Calculated properties

- In3Ga4Sb3As4 in R3m: SevenNet-0 (machine-learned potential) volume per atom 28.9 A^3/atom
- Ga2TeS in P-3m1: rev-vdW-DF2 volume per atom 26.2 A^3/atom
- ScRuAl5 in P4/mmm: DFT-HSE06 average DOS within approximately ±0.2 eV of the Fermi level 0.295 states/eV per atom, shear modulus (VRH average) 71.89 GPa, aggregate Young's modulus Y (VRH) 176.6 GPa, elastic tensor component C11 217.1 GPa, elastic tensor component C12 32.45 GPa, elastic tensor component C13 71.48 GPa
- Ge2SnSe2Te2 in C2/m: DFT (LDA) (remark: doubtful: it includes the strain energy of another functional's geometry) ΔE_f -0.05 eV atom⁻¹
- KRuO3 in P2_1/c: DFT-PBEsol unit cell dimension a 7.175 angstrom, cell parameter along the b axis 5.467 angstrom, c 11.34 angstrom, D_calc 3.184 g/cc, mean NN distance 1.968 angstrom, cell angle beta (conventional cell) 118.1 °
- CuAgF2 in Pmma: DFT-r2SCAN ΔE_f -1.04 eV atom⁻¹
- Ge4Zn2O4Br3Cl in P1, pressurized to 8 GPa: r²SCAN+rVV10 unit cell dimension a 5.862 angstrom, cell parameter along the b axis 6.132 angstrom, c 6.868 angstrom, D_calc 5.706 g/cc, mean NN distance 2.126 angstrom, minimum first-shell coordination distance d_min of Cl 2.418 angstrom
- CaScCu2Ge2 in P-3m1: WC average DOS within approximately ±0.2 eV of the Fermi level 0.425 states/eV per atom
- Hg3Mg5S7Se in P3m1: PET-MAD-S 1.6 (machine-learned potential) compression modulus 55 GPa
- BaMgAg2P2O8 in P-3: SevenNet-0 (machine-learned potential) compression modulus 82 GPa
- Ga2GeO5 in Cmcm: DFT-HSE06 calculated VBM–CBM gap 4.49 eV
- YCo in Cmcm: DFT-PBEsol volume per atom 19.2 A^3/atom
- CrIr in P4/mmm: PET-OMat-S (machine-learned potential) volume per atom 13.1 A^3/atom
- ZrPd5Ga in P4/mmm, +1% uniaxial strain along [001]: DFT-PBEsol average DOS within approximately ±0.2 eV of the Fermi level 0.180 states/eV per atom, strain energy 0.602 meV/atom, stress along the uniaxial loading direction (positive for tension) 1.155 GPa
- Mo2GaC in R-3m: DFT-r2SCAN average DOS within approximately ±0.2 eV of the Fermi level 0.947 states/eV per atom, average band velocity magnitude at E_F 3.769 10⁵ m/s
- Ga2Ti2O7 in C2/m: SCAN+rVV10 volume per atom 11.9 A^3/atom